Q: What does TASK on r2SCAN geometries give for InGaZnO4 (R3m) with Nb on 25% of the Zn sites (3.1×10²¹ cm⁻³) (crystal with Ga and Zn in separate layers, periodic array of neutral dopants, at the undoped r2SCAN lattice, no spin-orbit coupling) (remark: not checked against measurements; the valence band edge is ill-defined)?
A: The shift on doping of the fourth-lowest level into which the valence band edge splits (majority spin) is -0.558 eV, the spectral weight of the fourth-lowest level into which the valence band edge splits (majority spin) is 35 %, the shift on doping of the fifth-lowest level into which the valence band edge splits (majority spin) is 5.450 eV and the spectral weight of the fifth-lowest level into which the valence band edge splits (majority spin) is 16 %.